With HSE06, we obtain for TlICl4 in Fddd a calculated band gap of 2.7 eV.

With HSE06, we obtain for Rb3Ac2PuS6 in C2/m a calculated band gap of 3.0 eV.

Calculations on C3H8S2 in P21/c with HSE06 yield a calculated band gap of 5.2 eV.

Calculations on Ba2MnZrS6 in P21/c with r2SCAN yield a calculated band gap of 0.0 eV.